Simulation summary

At the r2SCAN+rVV10 level, monoclinic zirconium ditelluride (ZrTe2) in C2/m, #12 shows a C46 of -4.2 GPa.

According to HSE06 hybrid DFT, LuY7O12 in I212121 has a computed VBM–CBM gap of 5.60 eV.

According to r2SCAN meta-GGA, tetragonal IrPd4In5 in P4/mmm, #123 has a formation enthalpy of -0.48 eV per atom.

At the HSE06 hybrid DFT level, monoclinic YbReN3 in C2/c, #15 shows a computed VBM–CBM gap of 0.78 eV.

At the r2SCAN+rVV10 level, tetragonal MgBeSn2As4 in I-4, #82 shows a compression modulus of 62 GPa.

According to r2SCAN meta-GGA, tetragonal ordered HfIn0.8Al0.2 in P4/mmm, #123 has a real part of the dielectric function at 633 nm of 3.0 and an Im(ε) at 633 nm of 18.

According to r2SCAN meta-GGA, monoclinic SrPuO4 in C2/m, #12 has a compression modulus of 134 GPa.

According to r2SCAN+rVV10, triclinic C7H8AgN3O4 in P-1, #2 has an average QTAIM atomic volume of Ag of 22.2 Å^3, an average QTAIM atomic volume of C of 8.7 Å^3, an average QTAIM atomic volume of O of 15.2 Å^3, an average QTAIM atomic volume of N of 12.4 Å^3 and an average QTAIM atomic volume of H of 4.1 Å^3.

At the r2SCAN+U level, SrYCoO4 in Aem2 shows an average Bader charge of Sr of 1.58 e, an average Bader charge of Y of 2.21 e, an average Bader charge of Co of 1.49 e and an average Bader charge of O of -1.32 e.

At the r2SCAN meta-GGA level, hexagonal Y10FeCd3 in P6_3/mmc, #194 shows a formation enthalpy of -0.17 eV per atom.

At the r2SCAN+U level, cubic Cs2RbWF6 in Fm-3m, #225 shows an average QTAIM atomic volume of Cs of 37.0 Å^3, an average QTAIM atomic volume of Rb of 23.4 Å^3, an average QTAIM atomic volume of W of 13.6 Å^3 and an average QTAIM atomic volume of F of 16.5 Å^3.

At the r2SCAN+U+rVV10 shifted to the HSE06 gap level, monoclinic KMnTiCl6 in C2/c, #15 shows a refractive index extrapolated to infinite wavelength of 1.74, a high-frequency dielectric constant of 3.02, a n at 589 nm of 1.77, a Δn(λ → ∞) of 0.029, a birefringence at a wavelength of 589 nm of 0.038 and a threshold energy for direct absorption of 1 per micrometer of 2.97 eV.

At the r2SCAN meta-GGA level, monoclinic Ag2PtCl2F4 in C2/m, #12 shows a me* of 1.10 mₑ.

According to r2SCAN meta-GGA, orthorhombic TaW3 in Cmcm, #63 has a real part of the dielectric function at 633 nm of -4.5 and an Im(ε) at 633 nm of 22.

At the r2SCAN+U+rVV10 shifted to the HSE06 gap level, monoclinic FeHfBr6 in C2/c, #15 shows a threshold energy for direct absorption of 1 per micrometer of 3.60 eV, a computed onset energy in excess of the band gap Eg of 0.17 eV, a threshold energy for direct absorption of 10 per micrometer of 4.03 eV, a direct absorption coefficient at 589 nm of 0.00 per μm and a limiting efficiency of a 0.5-micrometre-thick solar cell based on the direct absorption spectrum of 0.8 %.

According to r2SCAN meta-GGA, orthorhombic YRhGa4 in Pmma, #51 has an ε2^inter(0.5 eV) of 18, an ε2^inter(0.75 eV) of 20, an ε2^inter(1 eV) of 26, an ε2^inter(1.25 eV) of 33, an ε2^inter(1.5 eV) of 37 and an ε2^inter(2 eV) of 33.